bare anatase TiO2(101), recoil ejection of O from the surface, 9.947 eV O recoil perpendicular to and away from the surface, outermost site, 2 O–Ti surface bonds, cell area 1.16 nm², 0 K, one run
functional: r2SCAN molecular dynamics
potential energy gain after 70.17 fs: 8.15 eV

2H-molybdenum(IV) selenide (P6_3/mmc, hexagonal), barium-for-molybdenum substitution
functional: HSE06
zero-phonon transition energy for hole capture by the q = -2 defect: 0.90 eV
relaxation energy E_rel (hole capture, initial charge -2): 0.01 eV
luminescence peak if a centre of charge -2 captures a hole radiatively: 0.89 eV
PL band width W(300 K) for hole capture by the -2 state: 0.06 eV